Computed values

Bi8NiGe7Se20 (P3m1)
functional: r²SCAN+rVV10
remark: the magnetic order is undecided
largest site-resolved magnetic moment: 1.39 μB
μ_0M_s: 0.03 T
min(E_non-FM) − EFM: -1 meV per magnetic atom

hexagonal Y₃Pd₅ (P-62m, No. 189)
functional: r²SCAN
net magnetization: 0.00 μB per atom